DFT results

DFT-PBE gives NbRu2Be (Fm-3m) a density of 9.21 g/cm³, an energy above competing phases of -59 meV/atom, a cohesive energy of 6.34 eV/atom and a states at Fermi level of 0.74 per eV per atom. r2SCAN+rVV10 predicts that orthorhombic BaF2 (Pnma) has a calculated band gap of 7.72 eV. Experiment gives BaF2 (fluorite, Fm-3m) a band gap of 10.59 eV (low temperature). r2SCAN, of the electrons alone, at long wavelengths gives Rb<sub>2</sub>WSe<sub>4</sub> (rubidium tetraselenotungstate) (Pnma, no. 62) a birefringence of 0.103 and a refractive index of 2.162. DFT-PBEsol predicts that KCuAu<sub>2</sub>S<sub>2</sub> (P2<sub>1</sub>/m, no. 11) has a volume of 24.6 Å³/atom.